According to DD-PBE0, Zr on a Hf site at the (-111) twin boundary of monoclinic HfO<sub>2</sub> (charge 0e, solute coverage 1/1.32 nm⁻²) (remark: not checked against measurements) has a Rice-Wang change in the work of separation per solute atom (negative if embrittling) (solute at its most stable site on either fracture surface) of 0.00 eV.
According to DFT-r2SCAN, B on Ge's site next to P on Ge's site in zinc-blende SiGe [F-43m] (an ordered alloy, charge 0, Cs symmetry, local vibrational mode: the 7th highest of 10, in a phonon gap) (remark: its lab check passed, but had no case like this) has an isotope shift of the harmonic wavenumber (¹⁰B in place of ¹¹B at the defect's B) of 1.1 cm-1.
At the DFT-HSE06 level, V_O near the orthorhombic HfO<sub>2</sub>(100)/amorphous SiO<sub>2</sub> interface (in orthorhombic HfO<sub>2</sub>, 0.3 Å from interface 2, at a mixed 2Hf/1Si coordinated site) (remark: one site in one model; a metastable level; a nearby site is lower; a lower state of another sort isn't counted; this method missed its lab check; includes rebonding) shows a vertical level above valence band of orthorhombic HfO2 (charge +1 to 0) of 4.38 eV, a relaxation energy after the vertical transition (charge +1 to 0) of 1.88 eV, a vertical level above valence band of orthorhombic HfO2 (charge 0 to +1) of 0.75 eV, a relaxation energy after the vertical transition (charge 0 to +1) of 1.75 eV and a mass-weighted displacement ΔQ between the charge states (+1/0) of 10.8 amu^½ Å.
According to DFT-r2SCAN, an O atom (bonded to 3 Ga; 2.23 Å from the defect) at an O vacancy (charge +2; the missing O was bonded to 3 Ga; nearest metals Ga at 1.6 Å, Ga at 2.0 Å, Ga at 2.1 Å, Ga at 3.6 Å and Ga at 3.6 Å) in am-Ga<sub>2</sub>O<sub>3</sub> (remark: such values missed their lab check; a learned potential made the glass; includes a lasting rearrangement of the glass) has a quadrupole coupling C_Q of ¹⁷O of 6.42 MHz and a field-gradient asymmetry η of 0.42.
According to DFT-r2SCAN, an O atom (bonded to 1 In, 1 Ga and 1 Zn; 3.69 Å from the defect) at interstitial H (charge +1; as a hydroxyl; nearest metals Ga at 2.3 Å, In at 2.5 Å, In at 2.5 Å, Ga at 2.6 Å and Ga at 2.8 Å) in non-crystalline In–Ga–Zn oxide with [In]:[Ga]:[Zn] = 1:4:1 (remark: not checked against measurements; a learned potential made the glass; without the cell's charged background, about 0.2 eV higher per unit of positive charge; with the core hole its sign may differ) has an initial-state O 1s binding-energy shift (relative to its element's mean in the defect-free film) of -0.31 eV and an initial-state O 1s binding-energy shift (relative to the same atom without the defect) of 0.23 eV.
According to G0W0 from r2SCAN + r2SCAN relaxation energies, nitrogen in an interstitial position in ordered Hf<sub>0.5</sub>Zr<sub>0.5</sub>O<sub>2</sub> [#4] (ordered phase of the alloy) (remark: a lower state may be missing; a charge may not be stable; the host's gap may be too narrow; not converged with the cell's size; not checked against measurements) has a transition level above valence band (+3/+2) of 1.71 eV and a transition level above valence band (+2/+1) of 1.23 eV.
According to r2SCAN on r2SCAN+rVV10 geometries, a C atom (in C16H40N4Ta, which has no bond to the surface; bonded to 2 H, N and C; one of 6 alike) of reacted Ta(NtBu)(NEt2)3 (turned into C16H40N4Ta (with H from the slab, with no bond to the surface)) on β-Si<sub>3</sub>N<sub>4</sub>(0001) slab terminated by 6.0 OH and 6.0 NH per square nanometer of surface (adsorbed at an areal density of 0.67/nm²) (remark: the surface is metastable, as it has a lower form; other products may be lower) has a Bader charge of C (ground state) of 0.41 e, a Bader charge of C (with the core hole, counting its charge) of -0.71 e, an adsorbate's gain of Bader electrons with the core hole (which overstates the charge transfer) of 0.05 and a range of the initial-state C 1s shifts over the like atoms (highest less lowest) of 0.24 eV.
At the DFT-HSE06 level, a complex of substitutional aluminum and substitutional magnesium in C [#227] (charge 0, spin 1/2, about Cs symmetry, nucleus: C with 3 C at 1.48 to 1.63 Å, 1 Mg at 1.83 Å and 1 Al at 2.23 Å, 3.02 Å from the atom with the most spin, mean of 2 alike) shows an isotropic ¹³C hyperfine coupling a of 19.2 MHz, an axial ¹³C hyperfine coupling b (A∥ = a + 2b) of 8.09 MHz, a net spin on the atom (in its Voronoi cell) of 0.064 electrons, a net s spin on the atom (in its PAW sphere) of 0.004 electrons and a net p spin on the atom (in its PAW sphere) of 0.043 electrons.
At the PBEsol on r2SCAN geometries level, dissolved Os in Ta<sub>2</sub>N [#162] (chemical-potential range limited by precipitation of the pure elements or by vacancies forming spontaneously, without other compounds as competing phases) (remark: not checked against measurements) shows an equilibrium activation energy of diffusion as an interstitial, from its most stable site (Ta-rich) of 5.70 eV and an equilibrium activation energy of diffusion as an interstitial, from its most stable site (N-rich) of 7.28 eV.
At the DFT-HSE06 level, an N vacancy with added 2 F near the interface of pseudomorphic Al0.25Ga0.75N on GaN(0001) (1.0 Å into the Al0.25Ga0.75N from interface 1, the Ga face, (0001), of GaN against Al0.25Ga0.75N) (remark: one site in one model) shows a net spin moment (charge state +1) of 0.00 μB.
At the r2SCAN+rVV10 level, the band of the skeletal bend at C bonded to O and W (mixed with the skeletal bend at C bonded to O, two Ru and W; skeletal bend at W bonded to five C and four Ru; the lower in wavenumber of 2 such; 2 modes per cell) at the reacting site before the step W(CO)5* → W(CO)4* + CO* (earlier: W(CO)6 dissociates at its bond to CO) on clean Ru(0001) (A<sub>cell</sub> = 1.0 nm²) (remark: such values missed their lab check in r2SCAN+rVV10) shows a harmonic wavenumber of the band's lowest mode of 367 cm-1 and a harmonic wavenumber of the band's highest mode of 376 cm-1.
According to harmonic transition-state theory on rev-vdW-DF2, dissociation of adsorbed SiH<sub>2</sub> into SiH* and H* on Si-terminated t-MoSi<sub>2</sub>(112) (tetragonal) (remark: this method missed its lab check on barriers) has a log10 of the forward rate constant in s⁻¹ (200 °C) of 6.9, a log10 of the forward rate constant in s⁻¹ (300 °C) of 7.9 and a log10 of the forward rate constant in s⁻¹ (400 °C) of 8.6.